First-principles data

ScInGa$_2$O$_6$ (scandium indium gallium oxide) [R3], zinc-on-indium substitution, 1/4 substitution / PBEsol / substitution energy: 2.25 eV
GaAl$_5$N$_6$ (gallium aluminum nitride) [P31m], (10-10) surface, 9.4 Å thick film / PBE / mean nearest-neighbor separation: 1.857 Å / z$_{max}$ − z$_{min}$ of the slab's atomic positions: 7.979 Å / shortest interatomic distance: 1.792 Å
FeSi-type RuSi [P213] / r2SCAN / cell volume per atom: 13.0 Å³/atom
O$_2$SZn$_3$ [Cmc2$_1$], (110) surface, 10.2 Å thick film / PBEsol / calculated E$_g$^dir: 1.747 eV